Simulation summary

a MoO3(100) [Pnma]/PbTiO3(110) [Pm-3m] junction was studied in r²SCAN+rVV10, where its interfacial work of separation equals 0.272 J m-2, its minimum distance across the interface d_min equals 2.73 Å and its dipole-induced potential shift at the interface equals 0.725 eV. a TiGa3(001) [I4/mmm]/TiSe(10-10) [P63/mmc] junction was studied in r²SCAN+rVV10, where its interfacial work of separation equals 1.62 J m-2, its minimum distance across the interface d_min equals 2.43 Å and its work function of TiGa3 minus that of TiSe equals 0.340 eV. Fm-3m NdS(100) on P4/nmm SmSF(001) was studied in r²SCAN+rVV10 (remark: this method failed a lab check: work of separation), where its interfacial work of separation equals 0.966 J m-2. Pnma SrZrO3(010) on F-43m TiCoSb(100), fit 2 was studied in r²SCAN+rVV10, where its interfacial work of separation equals 1.67 J m-2, its minimum distance across the interface d_min equals 1.84 Å and its dipole-induced potential shift at the interface equals -0.0766 eV. a TiO2(110) [P42/mnm]/Cs2P3(001) [Fmmm] junction, fit 3 was studied in r²SCAN+rVV10, where its interfacial work of separation equals 0.444 J m-2, its minimum distance across the interface d_min equals 3.00 Å and its dipole-induced potential shift at the interface equals 3.70 eV. Within r²SCAN+rVV10, R-3m Bi2Se3(0001) on F-43m InP(111)B is found to have an interfacial work of separation of 0.275 J m-2, a minimum distance across the interface d_min of 3.58 Å and a dipole-induced potential shift at the interface of -0.0861 eV. a Pt2Ge3(100) [Pnma]/TbNiSb(110) [F-43m] junction was studied in r²SCAN+rVV10 (remark: this method failed a lab check: work of separation), where its interfacial work of separation equals 2.56 J m-2. a Rh(100) [Fm-3m]/TiSi(210) [Pnma] junction, fit 4 was studied in r²SCAN+rVV10, where its interfacial work of separation equals 4.90 J m-2, its minimum distance across the interface d_min equals 2.19 Å and its work function of Rh minus that of TiSi equals 0.693 eV. an Ir(111) [Fm-3m]/MoP(10-10) [P-6m2] junction was studied in r²SCAN+rVV10, where its interfacial work of separation equals 4.11 J m-2, its minimum distance across the interface d_min equals 2.24 Å and its work function of Ir minus that of MoP equals 0.223 eV. a PaN(111) [Fm-3m]/W2C(101) [Pbcn] junction was studied in r²SCAN+rVV10, where its interfacial work of separation equals 4.46 J m-2, its minimum distance across the interface d_min equals 2.42 Å and its work function of PaN minus that of W2C equals -1.28 eV. a Ba2ZrO4(001) [I4/mmm]/ScPdSb(100) [F-43m] junction was studied in r²SCAN+rVV10, where its interfacial work of separation equals 0.669 J m-2, its minimum distance across the interface d_min equals 2.20 Å and its dipole-induced potential shift at the interface equals -1.90 eV. Within r²SCAN+rVV10, an In(110) [I4/mmm]/TiC(100) [Fm-3m] junction is found to have an interfacial work of separation of 1.57 J m-2, a minimum distance across the interface d_min of 2.30 Å and a work function of In minus that of TiC of -0.393 eV. Within r²SCAN+rVV10, a Mo(110) [Im-3m]/ZrO2(111) [Fm-3m] junction (remark: this method failed a lab check: work of separation) is found to have an interfacial work of separation of 1.76 J m-2. Cmcm TiSi2(001) on P6322 CaTa4O11(11-22) was studied in r²SCAN+rVV10 (remark: this method failed a lab check: work of separation), where its interfacial work of separation equals 1.29 J m-2. Within r²SCAN+rVV10, Pm-3m RbCaF3(100) on P42/mnm MnF2(100) is found to have an interfacial work of separation of 0.717 J m-2, a minimum distance across the interface d_min of 2.05 Å and a dipole-induced potential shift at the interface of -3.18 eV. Within r²SCAN+rVV10, Pm-3m RuAl(110) on P4/mmm NbIr(110) is found to have an interfacial work of separation of 5.33 J m-2, a minimum distance across the interface d_min of 2.39 Å and a work function of RuAl minus that of NbIr of 0.237 eV. an InSe(0001) [P63/mmc]/AlP(110) [F-43m] junction, fit 2 was studied in r²SCAN+rVV10, where its interfacial work of separation equals 0.196 J m-2, its minimum distance across the interface d_min equals 3.51 Å and its dipole-induced potential shift at the interface equals -0.0337 eV. a NdTe(100) [Fm-3m]/MoSe2(0001) [P63/mmc] junction was studied in r²SCAN+rVV10 (remark: this method failed a lab check: work of separation), where its interfacial work of separation equals 0.487 J m-2. a Sc2Se3(001) [Fddd]/Cu2GeS3(010) [Cc] junction was studied in r²SCAN+rVV10, where its interfacial work of separation equals 1.13 J m-2, its minimum distance across the interface d_min equals 2.41 Å and its dipole-induced potential shift at the interface equals -0.612 eV. Within r²SCAN+rVV10, Pnnm CuSe2(010) on P42/mnm TaO2(100) is found to have an interfacial work of separation of 1.34 J m-2, a minimum distance across the interface d_min of 2.35 Å and a work function of CuSe2 minus that of TaO2 of 0.456 eV. Within r²SCAN+rVV10, a Cu(100) [Fm-3m]/BaCu2O2(001) [I41/amd] junction (remark: this method failed a lab check: work of separation) is found to have an interfacial work of separation of 1.44 J m-2. Within r²SCAN+rVV10, a Pd7Se2(001) [P21/c]/ZnO(11-20) [P63mc] junction (remark: this method failed a lab check: work of separation) is found to have an interfacial work of separation of 1.25 J m-2. Within r²SCAN+rVV10, a RbBr(100) [Fm-3m]/ScAlN2(010) [Pmc21] [wurtzite (10-10)] junction is found to have an interfacial work of separation of 0.891 J m-2, a minimum distance across the interface d_min of 2.82 Å and a dipole-induced potential shift at the interface of -1.04 eV. P-6m2 WC(10-10) on R3m GeTe(11-20) was studied in r²SCAN+rVV10 (remark: this method failed a lab check: work of separation), where its interfacial work of separation equals 1.35 J m-2.